| compound | space group | system | theory | remark | surface energy γ [J/m²] |
|---|---|---|---|---|---|
| WGe2 | I4/mmm | (100) surface, 5.0 Å film | r2SCAN+rVV10 | doubtful: it includes the strain energy of another functional's geometry | 2.01 |
| Ba₂Sn(010) surface | Pnma, orthorhombic | slab thickness = 5.7 Å | MACE-MPA-0 (machine-learned potential) | - | 0.33 |
| PdCd₃(111) surface | Pm3̄m, cubic | slab thickness = 4.8 Å | DFT (PBE) | doubtful: it includes the strain energy of another functional's geometry | 0.46 |
| PtPdGe₂(010) surface | Pmn2₁, orthorhombic | slab thickness = 11.4 Å | DFT-LDA | doubtful: it includes the strain energy of another functional's geometry | 1.70 |
| NbSiC₂(112̄0) surface | P3m1, trigonal | slab thickness = 8.0 Å | DFT (PBEsol) | doubtful: it includes the strain energy of another functional's geometry | 2.05 |
| HfTi2N2O | I4mm | (110) surface, 8.7 Å film | DFT (PBE) | doubtful: it includes the strain energy of another functional's geometry | 1.10 |
| orthorhombic barium dihydride(100) surface | - | slab thickness = 6.6 Å | r2SCAN meta-GGA | - | 0.44 |
| Co₂CuAl(001) surface | C2/c, monoclinic | slab thickness = 8.3 Å | optB86b-vdW | doubtful: it includes the strain energy of another functional's geometry | 1.80 |
| MoPt2-type VNi₂(100) surface | - | slab thickness = 5.0 Å | MACE-MPA-0 (machine-learned potential) | - | 2.48 |
| ZnGaAl(0001) surface | R3̄m, rhombohedral | slab thickness = 13.8 Å | DFT (PBEsol) | - | 0.71 |
| FeB-type titanium monosilicide(100) surface | - | slab thickness = 9.8 Å | vdW-DF-C09 | doubtful: it includes the strain energy of another functional's geometry | 2.82 |
| Mn3Sn | P63/mmc | (0001) surface, 6.4 Å film | MACE-MPA-0 (machine-learned potential) | - | 1.22 |